Task: estimate the r²SCAN+U, scaled to measurement result for Mg2AlO2(BO3) in Pbam (ion: Mn2+).
Answer: energy of Mn²⁺'s emission from r2SCAN+U 1.58 eV

Task: estimate the DFT-r2SCAN result for Ge2Hf5O20Si3 in No. 82.
Answer: bulk modulus 230 GPa

Task: estimate the r²SCAN+rVV10 result for the (11-24) surface of MgAlB4 in P6/mmm.
Answer: surface energy 2.3 J/m²

Q: What does r²SCAN+rVV10 give for a F4OSi2Te(010) slab in No. 63?
A: The surface energy is 0.1 J/m².

Q: What does DFT-r2SCAN give for O10RbTaTi2Y2 in No. 14?
A: The energy of formation is -3.4 eV per atom.

Task: estimate the DFT-r2SCAN result for Cs3CuF4MgS in No. 11.
Answer: density 3.67 g/cm³, energy above competing phases 75 meV/atom and cohesive energy 3.95 eV/atom

Task: estimate the BEEF-vdW, on RPBE's structures result for an AlZn2(100) slab in No. 139 (slab: large) (remark: relaxed again to a volume 8% larger than its try's).
Answer: adsorption energy of Cl by BEEF-vdW -1.43 eV, adsorption energy of OH by BEEF-vdW -1.36 eV and adsorption energy of Cl less that of OH by BEEF-vdW -0.07 eV

Q: What does a hydrogen-like model (on r²SCAN's band mass) give for an interstitial H atom (H_i) in Al4Cu4S7Te in No. 6 (remark: a hydrogen-like estimate)?
A: The defect's acceptor level, above the valence-band top is 0.11 eV and the defect's deepest level, from the nearer band edge is 0.11 eV.

Q: What does r²SCAN+rVV10 give for an Ir3Li3Pt2Sn5Ti5(100) slab in No. 119?
A: The surface energy is 2.0 J/m².

Q: What does DFT-r2SCAN give for YVO4 in I41/amd?
A: The hole self-trapping energy is 0.35 eV and the depth of the self-trapped hole's level is 0.83 eV.

Q: What does DFT-r2SCAN give for BaLuCuSe3 in Cmcm?
A: The volume is 25 Å³ per atom.

Q: What does DFT-PBEsol give for Co3Fe6Ge2Sn7 in No. 191?
A: The density is 8.58 g/cm³ and the states at Fermi level is 0.73 per eV per atom.

Task: estimate the DFT-r2SCAN result for AlGaIn2O6 in No. 2.
Answer: net moment 0.0 μB per atom

Task: estimate the DFT-HSE06 result for ordered Na0.75Li0.25F in No. 221.
Answer: calculated least direct gap 8.99 eV

Q: What does the study of a defect (r²SCAN, along one configuration coordinate) give for N on O's site in Cu2ScGaO4 in C2/c?
A: The room-temperature width of the acceptor's emission band is 0.44 eV and the defect's Huang-Rhys factor is 7.2.

Q: What does DFT-r2SCAN give for Be31La2Si2 in No. 147?
A: The net moment is 0.0 μB per atom.